Compound; Space group; System; Method; Remark; Result
monoclinic Sc2CoSi2; C2/m, #12; V_Sc^{0} defect (6-fold site), 30-atom supercell, elemental reference states; HSE06; doubtful: it includes the strain energy of another functional's geometry; formation energy E_f 3.19 eV
CsRbSb2S4; C2; -; vdW-DF-C09; -; hole conductivity effective mass (directional harmonic mean) 2.152 m_e
trigonal Mg2Cd2S3Te; P3m1, #156; -; PBEsol; -; "second-order elastic constant C33 71.02 GPa; second-order elastic constant C44 13.34 GPa; polycrystalline Poisson's ratio ν (Hill average) 0.364; aggregate compressional wave velocity VP 4.230 km s⁻¹; transverse elastic wave velocity in the polycrystal 1.954 km s⁻¹; θD from elastic constants 221.6 K"
tetragonal LaCu2GaSn(100) surface; P4/nmm, #129; 6.6-Å-thick slab; HSE06; -; DOS within ~0.2 eV of EF 0.617 states/eV per atom
Ga4Al2NP5; P3m1; neutral Al vacancy (site 2 of 2), 36-atom cell; r2SCAN; -; maximum atom-resolved spin moment 0.374 μB
rhombohedral BaPd2Au(10-10) surface; R-3m, #166; 4.0-Å-thick slab; r2SCAN; -; computed band gap 0.00 eV
tetragonal Sc4Zn; I4/mmm, #139; -; r2SCAN; -; computed band gap 0.00 eV
Ga3PAsSb; P-4m2; Bi substituting for As, 1 in 4; vdW-DF3-opt1; doubtful: it includes the strain energy of another functional's geometry; substitution energy E_sub 0.99 eV